Computed values

amorphous In-Ga-Zn oxide (In:Ga:Zn = 2:1:1), Zn atom (bonded to 4 O; 2.17 Å from the defect) at an O vacancy with one H 2.6 Å away (charge -1; as H on metal; the missing O was bonded to 1 In, 1 Ga and 2 Zn; the metals nearest to the vacant site are Ga at 1.6 Å, In at 1.7 Å, Zn at 2.2 Å, Zn at 2.3 Å and Zn at 3.6 Å) by LAK on r2SCAN geometries (remark: such values missed their lab check; a learned potential made the glass; metals trap two of the electrons, and in HSE06 such forms are almost never as stable as charge +1; the sign means little, as η is near 1) -> nuclear quadrupole coupling constant C_Q of ⁶⁷Zn -29.8 MHz
In-Zn-O in the amorphous phase (In:Zn at. ratio 2:1), In atom (bonded to 6 O; 2.94 Å from the defect) at interstitial H (charge -1; as a hydroxyl; nearest metals Zn at 2.4 Å, In at 2.6 Å, In at 2.7 Å, Zn at 2.8 Å and In at 2.9 Å) by LAK on r2SCAN geometries (remark: such values missed their lab check, which had only other elements; a learned potential made the glass; it may ionize in a larger cell; metals trap two of the electrons, and in HSE06 such forms are almost never as stable as charge +1; includes a lasting rearrangement of the glass) -> ¹¹⁵In nuclear quadrupole coupling constant (C_Q) -254 MHz
an O vacancy in amorphous In-Ga-Sn oxide (In:Ga:Sn = 1:1:1), mean over sites, Fermi level at the conduction band minimum, against ½O2 by HISS (remark: a learned potential made the glass; not checked against measurements; some of its traps are shallow in r2SCAN, and may ionise in a larger cell) -> E<sub>form</sub>, charge state 0 3.54 eV
HfSSe(Se-Hf-S)/ZrS<sub>2</sub> on sliding AbC AcB → AbC BaC, HfSSe on top and its atoms listed from the bottom, registry given bottom first, anions in caps, strained to a shared lattice constant a by DFT (LDA) (remark: not checked against measurements) -> peak interlayer shear stress out of AbC AcB stacking 302 MPa
H2 adsorbed on Si-terminated C54-TiSi2(111) precovered with 17.6 H per nm², 1.36 nm² cell by rev-vdW-DF2 (remark: the surface itself rearranges; the layer has a lower arrangement that the search missed; the search may have missed a lower arrangement of the layer; may include a further rebuilding of the surface) -> H–H bond length in the adsorbate 0.75 angstrom
post-reaction complex of the ligand exchange Ti(CH<sub>3</sub>)<sub>3</sub>F + Al(CH<sub>3</sub>)<sub>3</sub> → Ti(CH<sub>3</sub>)<sub>4</sub> + Al(CH<sub>3</sub>)<sub>2</sub>F in the gas phase, multiplicity = 1 by ωB97X-D3(BJ) -> Al–F distance (bond formed in the reaction) 1.84 angstrom, MBO(Al–F) for the bond formed during the reaction 0.52
freestanding (100)-oriented tetragonal Hf<sub>0.5</sub>Zr<sub>0.5</sub>O<sub>2</sub> (P42/nmc) thin film with a thickness of 8 cation layers, indices defined for lattice constants 3.6, 3.6, 5.2 Å, hafnium and zirconium occupying alternate planes, double-sided adsorption with 1 HF per side in a 37 Å² cell by HSE06 on r2SCAN+rVV10 geometries (remark: not checked against measurements; the bare film is only metastable; it may have no barrier to the lower form; only metastable) -> reaction energy per HF taken up by the bare film (negative if exothermic) -2.739 eV
reaction of the OH⁻ anion with SiF<sub>3</sub>–OSiH<sub>3</sub> (model compound for SiO<sub>2</sub>) that cleaves the Si–O linkage in water, 1 explicit waters beyond the reactants, c(etchant) = 1 mol/L, associative by LC-ωPBE-D3(BJ)/SMD//B3LYP-D4 (remark: this method missed its lab check; with so few waters the separated reactants lie too high, so the etchant seems too reactive) -> G(reactant complex) − G(separated reactants) at 25 °C 30.8 kJ/mol, free energy of the adduct intermediate relative to the isolated reactants at 25 °C -109.1 kJ/mol, G<sub>rel</sub> of transition state 2 (H transfer and Si–O bond rupture, 25 °C, zero at the isolated reactants) -19.3 kJ/mol, free energy of the product complex with respect to the isolated reactants at 25 °C -97.3 kJ/mol
cubic calcium fluoride, cobalt hopping between interstitial positions, path: the lowest for long-range travel, charge +1 by DFT-PBEsol (remark: not checked against measurements) -> E<sub>m</sub> 1.66 eV, pressure derivative of the migration barrier, dE_m/dP 14.1 Å³
m-hafnia, tungsten at the hafnium position complexed with carbon at the oxygen position, charge -2, spin 1, on the O site with 4 Hf at a mean 2.20 Å, about C1 symmetry, nucleus: Hf with 6 O at 2.06 to 2.28 Å and 1 C at 2.17 Å, 3.24 Å from the atom with the most spin by DD-PBE0 on HSE06 geometries (remark: hardly checked against measurements for such a metal; the isotropic part lacks core polarization) -> isotropic hyperfine coupling constant of ¹⁷⁷Hf 17.5 MHz, ¹⁷⁷Hf anisotropic hyperfine parameter b (A∥ = a + 2b) 0.74 MHz
α-cristobalite SiO<sub>2</sub>(101) surface with 4.9 single silanol groups per nm², O atom (in C4H10AlO3; bonded to O and Al; accepting an H bond from O) of the adsorbed product of the step O-AlEt2* + O3 → O-AlEt(OOOEt)* (earlier: AlEt3 monomer binds at O-H and loses Et as C2H6), at a coverage of 0.61/nm² by PBEsol ΔSCF on r2SCAN+rVV10 geometries (remark: not checked against measurements; the product may have lower forms) -> O 1s BE shift (reference: O attached to O in O<sub>3</sub> vapor) -4.14 eV
Al substituting for Ni at the symmetric Σ3 [1-10] tilt grain boundary with (111) boundary plane in fluorite NiSi<sub>2</sub>, one segregated atom for every 0.88 nm² of boundary by RPBE (remark: not checked against measurements; the solute relaxes over 1 Å off that site) -> segregation energy at the most stable site, relative to a substitutional site in bulk NiSi<sub>2</sub> (negative = favorable segregation) -1.20 eV
gallium phosphide, gallium-site vacancy complexed with tellurium at the phosphorus position, charge +1, spin 3/2, about C3v symmetry, nucleus: P with 4 Ga at 2.36 to 2.37 Å, 3.79 Å from the atom with the most spin, mean of 3 alike by r2SCAN on HSE06 geometries (remark: the ground state is unsure) -> integrated spin magnetization in the atom's Voronoi volume 0.051 electrons
H3PO4-assisted hydrolysis of the Si–N bond in the silicon nitride cluster model SiF3-NHSi(OH)3 in aqueous solution, with 3 extra explicit water molecules and 1 M etchant, via an associative route other than the lowest route identified by ωB97M-V/C-PCM//B3LYP-D4 (remark: this method missed its lab check; ωB97M-V's Si-N barriers are far below those from measured etch rates) -> ΔG‡ at 25 °C (maximum rise in G from the reactants or any prior minimum) 60.9 kJ/mol
the aqueous cleavage of the Si-H bond of SiH(SiH3)F-H (a cluster model of silicon) by water, 3 further explicit waters, in pure water, associative path by r2SCAN-D4/SMD//B3LYP-D4 (remark: this method missed its lab check) -> G(reactant complex) − G(separated reactants) at 25 °C 17.7 kJ/mol, free energy of the adduct intermediate relative to the isolated reactants at 25 °C 53.1 kJ/mol, G<sub>rel</sub> of the second TS (Si–H bond rupture with H transfer, 25 °C, zero at the isolated reactants) 49.7 kJ/mol, free energy of the product complex with respect to the isolated reactants at 25 °C -73.2 kJ/mol
layered hexagonal (held flat) Zn0.67Mg0.33O with Li on 4.17% of the cation sites and compensating vacancies on 2.08% of the O sites, stress-free, one quasi-random Zn30Mg16Li2O47 cell by HSE06 on r2SCAN+rVV10 geometries (remark: not checked against measurements) -> energy relative to the wurtzite-type (B4) structure 50.5 meV per formula unit